First-principles data

SbAsTeSe2 (space group R3m) was studied in r²SCAN+rVV10, where its average volume per atom equals 26.7 Å³/atom.